According to optPBE-vdW, Cu2Al3 intermetallic (space group P-3m1) has a volume of 15.1 Å³/atom.